## Sc4TeSe5 (C2)
HSE03 results
theoretical Eg: 1.45 eV

## Gd4PtHg2Ga (Pmmm), -2.25% strain applied along the [010] axis
GGA-PBEsol results
longest Gd bond length in the first coordination shell: 3.626 Å
mean strain normal to the load axis: 0.832 %

## ZrPt7 (Fm-3m)
PET-OMAD-S (machine-learned potential) results
remark: without LO-TO splitting
highest optical phonon frequency at Γ: 186 cm-1

## CSe2 (P63/mmc)
r2SCAN+rVV10 results
mean atomic volume: 16.5 Å³/atom

## Pb7SiC4 (P3m1), at 4 GPa
MS-PBEl results
electronic DOS in a window of about ±0.4 eV centered on the Fermi energy: 0.307 states/eV per atom

## La3Pd2Ge4 (C2/m)
MVS results
electronic DOS in a window of about ±0.2 eV centered on the Fermi energy: 0.458 states/eV per atom

## TaNb3Ni8Cu4 (Fmm2), at 5 GPa
MS0 results
theoretical Eg: 0.00 eV

## wurtzite-derived Mg2PN3
r²SCAN results
optical transition energy (median): 9.949 eV

## CoNi5 (C2/m), -1% (001) biaxial strain
optB88-vdW results
electronic DOS in a window of about ±0.2 eV centered on the Fermi energy: 1.269 states/eV per atom
spin polarization near the Fermi level: -75.50 %
largest single-site spin moment (m_max): 1.646 μ_B

## Ti6AlSnC2 (Fm-3m)
GGA-PBEsol results
E_f: -0.67 eV atom⁻¹

## CsTlIn2ICl3 (Cm)
GGA-PBEsol results
theoretical Eg: 1.78 eV

## Cs2PbHgCl6 (I4/mmm)
PET-OMat-S (machine-learned potential) results
mean atomic volume: 34.3 Å³/atom

## B1 YSe, -0.8% strain applied along the [001] axis
SOGGA results
electronic DOS in a window of about ±0.2 eV centered on the Fermi energy: 0.477 states/eV per atom
mean Fermi velocity ⟨vF⟩: 8.663 10⁵ m/s
strain energy Es: 0.997 meV/atom
uniaxial stress σ (positive in tension): -1.784 GPa

## Hf3CN2 (C2/m)
GGA-PBEsol results
theoretical Eg: 0.00 eV

## NaAg3HfS4 (P-42m)
PET-MAD-S 1.6 (machine-learned potential) results
configurational energy (P-43m ordering taken as zero): 133.7 meV/atom

## Fr3HBr2 (P-3m1)
GGA-PBEsol results
mean atomic volume: 43.7 Å³/atom